DFT results

crystal & symmetry & observed & functional & compression modulus [GPa] \\
\hline
intermetallic V$_2$W$_5$ & C2/m & - & MACE-MPA-0 (machine-learned potential) & 322 \\
Sn$_3$Si$_6$C & Imm2 & - & GGA-PBEsol & 80 \\
β-cristobalite SiO$_2$ & I-42d & SiO2 (amorphous, fused silica): bulk modulus = 37 GPa (approximate value) & HSE & 26 \\
intermetallic Co$_3$Ag$_2$Cu$_2$ & I4mm & - & MACE-MPA-0 (machine-learned potential) & 123 \\
Zr$_2$N$_2$O & I4/mmm & - & GGA-PBEsol & 157 \\
Mg2HgZnS4 & P3m1 & - & PET-MAD-S 1.6+D3(BJ) (machine-learned potential) & 63 \\
Sn$_2$Ge$_7$Si$_3$ & Cm & - & GFN1-xTB (tight binding) & 66 \\
zirconium indium boride (Zr$_3$InB) & Pm-3m & - & HSE & 123 \\
PtSiS & Pca21 & - & r²SCAN & 156 \\
Mg3BePo4 & P-43m & - & GGA-PBEsol & 35 \\
intermetallic V$_2$Au & Fmmm & - & HSE & 204 \\
intermetallic Ti$_2$Pt$_2$InBi & I-42d & - & GGA-PBEsol & 136 \\